DFT results

At the revTPSS level, cubic cesium calcium tribromide shows a ν$_{H}$ of 0.259, a longitudinal wave velocity of the polycrystalline aggregate of 3.119 km/s, a speed of sound (shear waves, polycrystal) of 1.780 km/s and a Debye temperature (elastic) of 175.6 K.
At the DFT (PBE) level, CdS$_{2}$ in Pa$\bar{3}$ (constrained to the ZnS$_{2}$ lattice) shows a ν$_{H}$ of 0.396, a longitudinal wave velocity of the polycrystalline aggregate of 5.740 km/s, a speed of sound (shear waves, polycrystal) of 2.387 km/s and a Debye temperature (elastic) of 306.9 K.
Experiment gives SrZrO3 (Pnma) a Poisson's ratio of 0.25. According to DFT (PBE), cubic SrZrO3 in Pm-3m has a ν$_{H}$ of 0.255, a longitudinal wave velocity of the polycrystalline aggregate of 7.263 km/s, a speed of sound (shear waves, polycrystal) of 4.165 km/s and a Debye temperature (elastic) of 564.1 K.
Experimentally, unstrained HfC (NaCl type, Fm-3m) has a Debye temperature of 461 K (298 K, diffraction, X-ray Debye-Waller factors). Experimentally, unstrained HfC (rock salt, Fm-3m) has a Poisson's ratio of 0.17. At the DFT (PBEsol) level, HfC (hafnium(IV) carbide) in Fm$\bar{3}$m (constrained to the TiC lattice) shows a ν$_{H}$ of 0.277, a longitudinal wave velocity of the polycrystalline aggregate of 7.714 km/s, a speed of sound (shear waves, polycrystal) of 4.286 km/s and a Debye temperature (elastic) of 661.3 K.
At the DFT (PBEsol) level, cubic perovskite CsCdBr3 in Pm-3m shows a ν$_{H}$ of 0.301, a longitudinal wave velocity of the polycrystalline aggregate of 3.130 km/s, a speed of sound (shear waves, polycrystal) of 1.669 km/s and a Debye temperature (elastic) of 173.3 K.
Experimentally, NiH (Fm-3m) has a Debye temperature of 366 K. At the AM05 level, NiH in Fm-3m shows a ν$_{H}$ of 0.336, a longitudinal wave velocity of the polycrystalline aggregate of 6.439 km/s, a speed of sound (shear waves, polycrystal) of 3.199 km/s and a Debye temperature (elastic) of 583.4 K.
Measurements on unstrained Nb3Si (A15, Pm-3n) find a Debye temperature of 310 K. According to DFT (PBE), Nb$_{3}$Si in Pm$\bar{3}$n (constrained to the Mo$_{3}$Si lattice) has a ν$_{H}$ of 0.308, a longitudinal wave velocity of the polycrystalline aggregate of 7.348 km/s, a speed of sound (shear waves, polycrystal) of 3.871 km/s and a Debye temperature (elastic) of 525.3 K.
At the r2SCAN meta-GGA level, Al$_{2}$Hf in Fd$\bar{3}$m shows a ν$_{H}$ of 0.178, a longitudinal wave velocity of the polycrystalline aggregate of 5.995 km/s, a speed of sound (shear waves, polycrystal) of 3.753 km/s and a Debye temperature (elastic) of 477.2 K.
According to DFT (PBEsol), cubic cesium triiodogermanate in Pm$\bar{3}$m has a ν$_{H}$ of 0.250, a longitudinal wave velocity of the polycrystalline aggregate of 2.816 km/s, a speed of sound (shear waves, polycrystal) of 1.625 km/s and a Debye temperature (elastic) of 157.5 K.
According to r2SCAN meta-GGA, rock salt yttrium monoantimonide has a ν$_{H}$ of 0.241, a longitudinal wave velocity of the polycrystalline aggregate of 4.471 km/s, a speed of sound (shear waves, polycrystal) of 2.611 km/s and a Debye temperature (elastic) of 277.6 K.
At the PBE+U level, CsMgF3 in Pm-3m shows a ν$_{H}$ of 0.258, a longitudinal wave velocity of the polycrystalline aggregate of 4.893 km/s, a speed of sound (shear waves, polycrystal) of 2.794 km/s and a Debye temperature (elastic) of 372.1 K.
According to DFT (PBE), CdNa$_{2}$Ge in F$\bar{4}$3m has a ν$_{H}$ of 0.300, a longitudinal wave velocity of the polycrystalline aggregate of 3.315 km/s, a speed of sound (shear waves, polycrystal) of 1.772 km/s and a Debye temperature (elastic) of 209.6 K.